Calculated properties

Crystal & System & Theory & Remark & Result \\
\hline
third transition state in the aqueous cleavage of the Ge-O bond of Ge(OH)3-OSiH3 (a cluster model of SiGe's oxide) by HF2⁻ with NH4⁺ & 3 further explicit waters, etchant at 1 mol/L, its parts already together, associative path; at this point: Ge-O breaks & ωB97M-V/SMD//B3LYP-D4 & the vibrations don't confirm a saddle & Ge–O(leaving group) Wiberg bond index 0.07; intrinsic atomic orbital (IAO) charge on the Ge center 1.82 e; IAO-derived partial atomic charge on the O being displaced -0.91 e \\
the first transition state in the aqueous cleavage of the Ge-O bond of Ge(OH)3-OH by H3PO4 & 3 further explicit waters, etchant at 1 mol/L, associative path; at this point: Ge-O forms and H transfer & ωB97M-V/SMD//B3LYP-D4 & - & Ge–O(leaving group) Wiberg bond index 0.76; intrinsic atomic orbital (IAO) charge on the Ge center 1.74 e; IAO-derived partial atomic charge on the O being displaced -0.87 e; Wiberg bond index of the forming Ge–O bond 0.38 \\
the third intermediate in the aqueous cleavage of the Ge-O bond of GeF3-OSiH3 (a cluster model of SiGe's oxide) by F⁻ & 3 further explicit waters, etchant at 1 mol/L, associative path; at this point: adduct & ωB97M-V/SMD//B3LYP-D4 & - & Ge–O(leaving group) Wiberg bond index 0.37; intrinsic atomic orbital (IAO) charge on the Ge center 1.84 e; IAO-derived partial atomic charge on the O being displaced -0.84 e \\
the second transition state in the aqueous cleavage of the Ge-O bond of Ge(OH)3-OH by HF with H3O⁺ & 3 further explicit waters, etchant at 1 mol/L, its parts already together, associative path; at this point: H transfer & ωB97M-V/SMD//B3LYP-D4 & - & Ge–O(leaving group) Wiberg bond index 0.64; intrinsic atomic orbital (IAO) charge on the Ge center 1.79 e; IAO-derived partial atomic charge on the O being displaced -0.79 e \\
first intermediate in the aqueous cleavage of the Ge-O bond of Ge(OH)3-OH by HCl & 3 further explicit waters, etchant at 1 mol/L, its parts already together, associative path; at this point: adduct & ωB97M-V/SMD//B3LYP-D4 & - & Ge–O(leaving group) Wiberg bond index 0.71; intrinsic atomic orbital (IAO) charge on the Ge center 1.64 e; IAO-derived partial atomic charge on the O being displaced -0.83 e; WBI of the newly formed Ge–Cl bond 0.47 \\
aqueous Ge(OH)3-OSiH3 & before any attack on the bond shown by the dash & ωB97M-V/SMD//B3LYP-D4 & - & Ge–O(leaving group) Wiberg bond index 0.74; intrinsic atomic orbital (IAO) charge on the Ge center 1.80 e; IAO-derived partial atomic charge on the O being displaced -0.98 e; E_HOMO -11.138 eV; E(LUMO) (may correspond to a diffuse state) 0.470 eV \\
first intermediate in the aqueous cleavage of the Ge-O bond of Ge(OH)3-OSiH3 (a cluster model of SiGe's oxide) by NH3 & 3 further explicit waters, etchant at 1 mol/L, associative path; at this point: adduct & ωB97M-V/SMD//B3LYP-D4 & - & Ge–O(leaving group) Wiberg bond index 0.59; intrinsic atomic orbital (IAO) charge on the Ge center 1.70 e; IAO-derived partial atomic charge on the O being displaced -1.01 e; WBI of the newly formed Ge–N bond 0.44 \\
fourth transition state in the aqueous cleavage of the Ge-O bond of GeCl3-OGeH3 (a cluster model of GeO2) by water & 3 further explicit waters, in pure water, associative path; at this point: Ge-O breaks & ωB97M-V/SMD//B3LYP-D4 & the vibrations don't confirm a saddle & Ge–O(leaving group) Wiberg bond index 0.14; intrinsic atomic orbital (IAO) charge on the Ge center 1.25 e; IAO-derived partial atomic charge on the O being displaced -0.81 e \\
third transition state in the aqueous cleavage of the Ge-O bond of Ge(OH)3-OSi(OH)3 (a cluster model of SiGe's oxide) by HF & 3 further explicit waters, etchant at 1 mol/L, associative path; at this point: Ge-O breaks & ωB97M-V/SMD//B3LYP-D4 & - & Ge–O(leaving group) Wiberg bond index 0.19; intrinsic atomic orbital (IAO) charge on the Ge center 1.81 e; IAO-derived partial atomic charge on the O being displaced -0.88 e \\
third intermediate in the aqueous cleavage of the Ge-O bond of GeF3-OGe(OH)3 (a cluster model of GeO2) by HF with H3O⁺ & 3 further explicit waters, etchant at 1 mol/L, its parts already together, associative path; at this point: adduct & ωB97M-V/SMD//B3LYP-D4 & - & Ge–O(leaving group) Wiberg bond index 0.41; intrinsic atomic orbital (IAO) charge on the Ge center 1.88 e; IAO-derived partial atomic charge on the O being displaced -0.77 e \\
first saddle point along the Ge–O bond-breaking path for Ge(OH)₃-OGeH₃ (GeO₂ cluster model) + HF + H₃O⁺ in water & 3 further explicit waters, etchant at 1 mol/L, its parts already together, associative path; at this point: Ge-F forms and 2 H transfers & ωB97M-V/SMD//B3LYP-D4 & - & Ge–O(leaving group) Wiberg bond index 0.75; intrinsic atomic orbital (IAO) charge on the Ge center 1.76 e; IAO-derived partial atomic charge on the O being displaced -0.91 e; Wiberg bond index of the forming Ge–F bond 0.17 \\
the second transition state in the aqueous cleavage of the Ge-O bond of Ge(OH)F2-OGe(OH)3 (a cluster model of GeO2) by HCl & 3 further explicit waters, etchant at 1 mol/L, its parts already together, associative path; at this point: Ge-O forms and H transfer & ωB97M-V/SMD//B3LYP-D4 & - & Ge–O(leaving group) Wiberg bond index 0.69; intrinsic atomic orbital (IAO) charge on the Ge center 1.65 e; IAO-derived partial atomic charge on the O being displaced -0.93 e; Wiberg bond index of the forming Ge–O bond 0.08 \\
third transition state in the aqueous cleavage of the Ge-O bond of Ge(OH)3-OGe(OH)3 (a cluster model of GeO2) by HF2⁻ with NH4⁺ & 3 further explicit waters, etchant at 1 mol/L, its parts already together, associative path; at this point: Ge-O breaks & ωB97M-V/SMD//B3LYP-D4 & - & Ge–O(leaving group) Wiberg bond index 0.09; intrinsic atomic orbital (IAO) charge on the Ge center 1.83 e; IAO-derived partial atomic charge on the O being displaced -0.85 e \\
second transition state for Ge–O bond breaking in GeO₂ wet etching by aqueous HF with H₃O⁺ (cluster model GeCl₂(OH)-OGeH₃) & 3 further explicit waters, etchant at 1 mol/L, its parts already together, associative path; at this point: H transfer & ωB97M-V/SMD//B3LYP-D4 & - & Ge–O(leaving group) Wiberg bond index 0.66; intrinsic atomic orbital (IAO) charge on the Ge center 1.49 e; IAO-derived partial atomic charge on the O being displaced -0.82 e \\
first intermediate in the aqueous cleavage of the Ge-O bond of GeCl(OH)2-OGeH3 (a cluster model of GeO2) by F⁻ & 3 further explicit waters, etchant at 1 mol/L, associative path; at this point: adduct & ωB97M-V/SMD//B3LYP-D4 & - & Ge–O(leaving group) Wiberg bond index 0.73; intrinsic atomic orbital (IAO) charge on the Ge center 1.66 e; IAO-derived partial atomic charge on the O being displaced -0.92 e; WBI of the newly formed Ge–F bond 0.48 \\
second intermediate in the aqueous cleavage of the Ge-O bond of Ge(OH)3-OH by HF & 3 further explicit waters, etchant at 1 mol/L, associative path; at this point: adduct & ωB97M-V/SMD//B3LYP-D4 & - & Ge–O(leaving group) Wiberg bond index 0.71; intrinsic atomic orbital (IAO) charge on the Ge center 1.79 e; IAO-derived partial atomic charge on the O being displaced -0.84 e; WBI of the newly formed Ge–F bond 0.51 \\
intermediate in the aqueous cleavage of the Ge-O bond of Ge(OH)3-OSiH3 (a cluster model of SiGe's oxide) by water (helped by NH3) & 3 further explicit waters, etchant at 1 mol/L, associative path; at this point: adduct & ωB97M-V/SMD//B3LYP-D4 & - & Ge–O(leaving group) Wiberg bond index 0.53; intrinsic atomic orbital (IAO) charge on the Ge center 1.71 e; IAO-derived partial atomic charge on the O being displaced -0.99 e \\
second transition state for Ge–O bond cleavage in Ge(OH)₃-OGe(OH)₃ (GeO₂ cluster model) by H₂SO₄ in aqueous solution & 3 further explicit waters, etchant at 1 mol/L, its parts already together, associative path; at this point: H transfer & ωB97M-V/SMD//B3LYP-D4 & - & Ge–O(leaving group) Wiberg bond index 0.52; intrinsic atomic orbital (IAO) charge on the Ge center 1.75 e; IAO-derived partial atomic charge on the O being displaced -0.83 e \\
reaction intermediate for Ge–O bond cleavage by Cl⁻ in Ge(OH)₃-OGe(OH)₃ (GeO₂ cluster model) in aqueous solution & 3 further explicit waters, etchant at 1 mol/L, associative path; at this point: adduct & ωB97M-V/SMD//B3LYP-D4 & - & Ge–O(leaving group) Wiberg bond index 0.61; intrinsic atomic orbital (IAO) charge on the Ge center 1.64 e; IAO-derived partial atomic charge on the O being displaced -0.94 e; WBI of the newly formed Ge–Cl bond 0.44 \\
second transition state in the aqueous cleavage of the Ge-O bond of Ge(GeH3)3-OH (a cluster model of germanium) by F⁻ & 3 further explicit waters, etchant at 1 mol/L, associative path; at this point: Ge-O breaks and H transfer & ωB97M-V/SMD//B3LYP-D4 & - & Ge–O(leaving group) Wiberg bond index 0.28; intrinsic atomic orbital (IAO) charge on the Ge center 0.49 e; IAO-derived partial atomic charge on the O being displaced -0.82 e \\
the first intermediate in the aqueous cleavage of the Ge-O bond of GeF3-OSiH3 (a cluster model of SiGe's oxide) by water & 3 further explicit waters, in pure water, associative path; at this point: adduct & ωB97M-V/SMD//B3LYP-D4 & - & Ge–O(leaving group) Wiberg bond index 0.71; intrinsic atomic orbital (IAO) charge on the Ge center 1.89 e; IAO-derived partial atomic charge on the O being displaced -0.97 e \\
third transition state in the aqueous cleavage of the Ge-O bond of Ge(OH)2F-OSiH3 (a cluster model of SiGe's oxide) by HF & 3 further explicit waters, etchant at 1 mol/L, associative path; at this point: 2 H transfers & ωB97M-V/SMD//B3LYP-D4 & - & Ge–O(leaving group) Wiberg bond index 0.54; intrinsic atomic orbital (IAO) charge on the Ge center 1.76 e; IAO-derived partial atomic charge on the O being displaced -0.96 e \\
intermediate in the aqueous cleavage of the Ge-O bond of GeH2(GeH3)-OH (a cluster model of germanium) by HF with H3O⁺ & 3 further explicit waters, etchant at 1 mol/L, its parts already together, associative path; at this point: adduct & ωB97M-V/SMD//B3LYP-D4 & - & Ge–O(leaving group) Wiberg bond index 0.20; intrinsic atomic orbital (IAO) charge on the Ge center 0.71 e; IAO-derived partial atomic charge on the O being displaced -0.74 e; WBI of the newly formed Ge–F bond 0.45 \\
first intermediate in the aqueous cleavage of the Ge-O bond of Ge(OH)3-OGe(OH)3 (a cluster model of GeO2) by NH2OH (by its O) & 3 further explicit waters, etchant at 1 mol/L, associative path; at this point: adduct & ωB97M-V/SMD//B3LYP-D4 & - & Ge–O(leaving group) Wiberg bond index 0.68; intrinsic atomic orbital (IAO) charge on the Ge center 1.72 e; IAO-derived partial atomic charge on the O being displaced -0.95 e \\
second intermediate in the aqueous cleavage of the Ge-O bond of Ge(OH)2F-OGe(OH)3 (a cluster model of GeO2) by acid hydrolysis with H3O⁺ & 3 further explicit waters, etchant at 1 mol/L, associative path; at this point: adduct & ωB97M-V/SMD//B3LYP-D4 & - & Ge–O(leaving group) Wiberg bond index 0.49; intrinsic atomic orbital (IAO) charge on the Ge center 1.78 e; IAO-derived partial atomic charge on the O being displaced -0.88 e \\
first transition state in the aqueous cleavage of the Ge-O bond of Ge(OH)3-OSiH3 (a cluster model of SiGe's oxide) by acetic acid & 3 further explicit waters, etchant at 1 mol/L, associative path; at this point: Ge-O forms and H transfer & ωB97M-V/SMD//B3LYP-D4 & - & Ge–O(leaving group) Wiberg bond index 0.72; intrinsic atomic orbital (IAO) charge on the Ge center 1.76 e; IAO-derived partial atomic charge on the O being displaced -0.98 e; Wiberg bond index of the forming Ge–O bond 0.10 \\
fourth transition state in the aqueous cleavage of the Ge-O bond of Ge(OH)2F-OGe(OH)3 (a cluster model of GeO2) by HF2⁻ & 3 further explicit waters, etchant at 1 mol/L, associative path; at this point: Ge-O breaks & ωB97M-V/SMD//B3LYP-D4 & - & Ge–O(leaving group) Wiberg bond index 0.07; intrinsic atomic orbital (IAO) charge on the Ge center 1.83 e; IAO-derived partial atomic charge on the O being displaced -0.83 e \\
the first intermediate in the aqueous cleavage of the Ge-O bond of Ge(OH)F2-OGe(OH)3 (a cluster model of GeO2) by HF2⁻ & 3 further explicit waters, etchant at 1 mol/L, associative path; at this point: adduct & ωB97M-V/SMD//B3LYP-D4 & - & Ge–O(leaving group) Wiberg bond index 0.69; intrinsic atomic orbital (IAO) charge on the Ge center 1.86 e; IAO-derived partial atomic charge on the O being displaced -0.92 e \\
second transition state for Ge–O bond breaking in GeO₂ wet etching by aqueous HF with H₃O⁺ (cluster model Ge(OH)F₂-OGe(OH)₃) & 3 further explicit waters, etchant at 1 mol/L, its parts already together, associative path; at this point: Ge-O forms & ωB97M-V/SMD//B3LYP-D4 & - & Ge–O(leaving group) Wiberg bond index 0.63; intrinsic atomic orbital (IAO) charge on the Ge center 1.86 e; IAO-derived partial atomic charge on the O being displaced -0.89 e; Wiberg bond index of the forming Ge–O bond 0.05 \\
second intermediate in the aqueous cleavage of the Ge-O bond of Ge(OH)3-OSi(OH)3 (a cluster model of SiGe's oxide) by HF with H3O⁺ & 3 further explicit waters, etchant at 1 mol/L, its parts already together, associative path; at this point: adduct & ωB97M-V/SMD//B3LYP-D4 & - & Ge–O(leaving group) Wiberg bond index 0.36; intrinsic atomic orbital (IAO) charge on the Ge center 1.80 e; IAO-derived partial atomic charge on the O being displaced -0.85 e; WBI of the newly formed Ge–F bond 0.54 \\
third transition state in the aqueous cleavage of the Ge-O bond of Ge(OH)3-OSiH3 (a cluster model of SiGe's oxide) by acetic acid & 3 further explicit waters, etchant at 1 mol/L, associative path; at this point: Ge-O breaks & ωB97M-V/SMD//B3LYP-D4 & - & Ge–O(leaving group) Wiberg bond index 0.06; intrinsic atomic orbital (IAO) charge on the Ge center 1.77 e; IAO-derived partial atomic charge on the O being displaced -0.90 e \\
TS1 structure for attack of H₃PO₄ on GeCl(OH)₂-OGeH₃ (a molecular model of GeO₂) leading to Ge–O cleavage in water & 3 further explicit waters, etchant at 1 mol/L, associative path; at this point: Ge-O forms & ωB97M-V/SMD//B3LYP-D4 & - & Ge–O(leaving group) Wiberg bond index 0.74; intrinsic atomic orbital (IAO) charge on the Ge center 1.60 e; IAO-derived partial atomic charge on the O being displaced -0.89 e; Wiberg bond index of the forming Ge–O bond 0.12 \\